Simulation summary

r2SCAN+rVV10 predicts that the reaction nPrCOOH → C4H7O2* + H* (by O-H scission; nPrCOOH = butanoic acid) on bare Ru(0001) (1.01 nm² cell) (remark: not checked against measurements) has a reaction energy (from the separated reactants to the adsorbed products, with the surface annealed) of -2.39 eV.